Calculated properties

- low-density amorphous structure of InGaZnO₄ at 5.53 grams per cubic centimetre, Zn atom (bonded to 4 O at 1.89 to 2.03 Å), quenched, defect-free, sample ID 8: HSE06 on r2SCAN geometries (remark: such values missed their lab check; a learned potential made the glass; the sign means little, as η is near 1) ⁶⁷Zn quadrupole coupling constant (C_Q) 17.1 MHz